Formula; Space group; Theory; Result
Li₃AgNp₂Se₆; C2/m; r²SCAN; centroid of the occupied Se 4p PDOS (E_VBM = 0) -2.21 eV
La₂NiCoO₆; P2₁/c; r²SCAN; "T_Curie 263 K; mean-field ordering temperature 411 K; Curie–Weiss temperature 391 K; energy span of the magnon dispersion 325 meV; magnon stiffness constant D 219 meV Å²; exchange stiffness constant 2.3 pJ/m"
Sr₆RuIr₂O₁₂; C2/m; r²SCAN; modulus of the Ir atomic spin moment with SO coupling 0.21 μ_B
YAuGa; Pnma; r²SCAN; "electric field gradient V_zz at Au 19.6 ×10²¹ V/m²; asymmetry parameter of the electric field gradient at Au 0.15; magnitude of C_Q(Au) 259 MHz; maximum gold nuclear quadrupole resonance (NQR) frequency 130 MHz"
lithiotantite (LiTa₃O₈); -; r²SCAN; electron polaron mass 8.2 m_0
La4CoC; P2/m; r2SCAN+rVV10; magnetic moment 0.0 μB/atom
L21 Fe₂NbAl; -; HSE06 + spin-orbit coupling; "Seebeck coefficient S of the undoped material at 600 K -103 uV/K; Seebeck coefficient S of the undoped material at 900 K -78 uV/K"
Mo₂Pd₉Zn; P4/mmm; r2SCAN + spin-orbit coupling; μ_orb of Mo (spins ∥ a) -0.033 μ_B